[DFT (r2SCAN)] Rh4Ir4Pt (I4/mmm): Rh 4d projected DOS at the Fermi level (states/eV per Rh atom) = 1.16, Ir 5d projected DOS at the Fermi level (states/eV per Ir atom) = 1.15, Pt 5d projected DOS at the Fermi level (states/eV per Pt atom) = 0.65
[DFT (r2SCAN)] La2Mg2Ag9In (#21): La 5d projected DOS at the Fermi level (states/eV per La atom) = 1.20, La 4f projected DOS at the Fermi level (states/eV per La atom) = 0.14, Ag 4d projected DOS at the Fermi level (states/eV per Ag atom) = 0.045, In 5s projected DOS at the Fermi level (states/eV per In atom) = 0.074, In 5p projected DOS at the Fermi level (states/eV per In atom) = 0.63
[DFT (r2SCAN)] Y2ScSi2 (Immm): Y 4d projected DOS at the Fermi level (states/eV per Y atom) = 0.58, Sc 3d projected DOS at the Fermi level (states/eV per Sc atom) = 0.67, Si 3p projected DOS at the Fermi level (states/eV per Si atom) = 0.092
[DFT (r2SCAN)] Ba2Au6InSi (R-3m): Ba 5d projected DOS at the Fermi level (states/eV per Ba atom) = 0.48, Au 5d projected DOS at the Fermi level (states/eV per Au atom) = 0.068, In 5s projected DOS at the Fermi level (states/eV per In atom) = 0.063, In 5p projected DOS at the Fermi level (states/eV per In atom) = 0.48, Si 3p projected DOS at the Fermi level (states/eV per Si atom) = 0.39
[DFT (r2SCAN)] NiAs-type CrTe (#194): Cr 3d projected DOS at the Fermi level (states/eV per Cr atom) = 0.39, Te 5s projected DOS at the Fermi level (states/eV per Te atom) = 0.038, Te 5p projected DOS at the Fermi level (states/eV per Te atom) = 0.27
[DFT (r2SCAN)] Yb3Rh4Ge13 (#223): Yb 5d projected DOS at the Fermi level (states/eV per Yb atom) = 0.25, Yb 4f projected DOS at the Fermi level (states/eV per Yb atom) = 1.19, Rh 4d projected DOS at the Fermi level (states/eV per Rh atom) = 0.26, Ge 4s projected DOS at the Fermi level (states/eV per Ge atom) = 0.060, Ge 4p projected DOS at the Fermi level (states/eV per Ge atom) = 0.33
[DFT (r2SCAN)] Ti3Rh4Sn (#51): Ti 3d projected DOS at the Fermi level (states/eV per Ti atom) = 1.00, Rh 4d projected DOS at the Fermi level (states/eV per Rh atom) = 0.40, Sn 5s projected DOS at the Fermi level (states/eV per Sn atom) = 0.008, Sn 5p projected DOS at the Fermi level (states/eV per Sn atom) = 0.19
[DFT (r2SCAN)] Ti2NbPt3 (#74): Ti 3d projected DOS at the Fermi level (states/eV per Ti atom) = 0.95, Nb 4d projected DOS at the Fermi level (states/eV per Nb atom) = 0.85, Pt 5d projected DOS at the Fermi level (states/eV per Pt atom) = 0.27
[DFT (r2SCAN)] NiPtGa (#62): Ni 3d projected DOS at the Fermi level (states/eV per Ni atom) = 0.75, Pt 5d projected DOS at the Fermi level (states/eV per Pt atom) = 0.32, Ga 4s projected DOS at the Fermi level (states/eV per Ga atom) = 0.054, Ga 4p projected DOS at the Fermi level (states/eV per Ga atom) = 0.25
[r2SCAN+rVV10] La4GeSbN (#63): N 2p projected DOS at the Fermi level (states/eV per N atom) = 0.072
[DFT (r2SCAN)] Sc8RhCu2 (#12): Sc 3d projected DOS at the Fermi level (states/eV per Sc atom) = 0.45, Rh 4d projected DOS at the Fermi level (states/eV per Rh atom) = 0.14, Cu 3d projected DOS at the Fermi level (states/eV per Cu atom) = 0.046
[DFT (r2SCAN)] Sr4Al5Ge6 (#36): Sr 4d projected DOS at the Fermi level (states/eV per Sr atom) = 0.20, Al 3p projected DOS at the Fermi level (states/eV per Al atom) = 0.16, Ge 4s projected DOS at the Fermi level (states/eV per Ge atom) = 0.052, Ge 4p projected DOS at the Fermi level (states/eV per Ge atom) = 0.18
[r2SCAN+U] CsTl2NpBr8 (#10): Tl 6s projected DOS at the Fermi level (states/eV per Tl atom) = 0.27, Tl 6p projected DOS at the Fermi level (states/eV per Tl atom) = 0.024, Np 6d projected DOS at the Fermi level (states/eV per Np atom) = 0.025, Np 5f projected DOS at the Fermi level (states/eV per Np atom) = 0.060, Br 4p projected DOS at the Fermi level (states/eV per Br atom) = 0.17
[DFT (r2SCAN)] Sr3In3Al2 (#12): Sr 4d projected DOS at the Fermi level (states/eV per Sr atom) = 0.42, In 5s projected DOS at the Fermi level (states/eV per In atom) = 0.055, In 5p projected DOS at the Fermi level (states/eV per In atom) = 0.40, Al 3p projected DOS at the Fermi level (states/eV per Al atom) = 0.36
[DFT (r2SCAN)] AgPd2Te2 (#12): Ag 4d projected DOS at the Fermi level (states/eV per Ag atom) = 0.15, Pd 4d projected DOS at the Fermi level (states/eV per Pd atom) = 0.57, Te 5s projected DOS at the Fermi level (states/eV per Te atom) = 0.026, Te 5p projected DOS at the Fermi level (states/eV per Te atom) = 0.96
[DFT (r2SCAN)] TaNbWMn (#216): Ta 5d projected DOS at the Fermi level (states/eV per Ta atom) = 0.24, Nb 4d projected DOS at the Fermi level (states/eV per Nb atom) = 0.24, W 5d projected DOS at the Fermi level (states/eV per W atom) = 0.29, Mn 3d projected DOS at the Fermi level (states/eV per Mn atom) = 0.57